MoLuO₄ in P-1
functional: r2SCAN
crystallographic density Dx: 7.37 g/cm3
formation energy with respect to competing phases: 70 meV per atom
atomization energy per atom: 6.35 eV per atom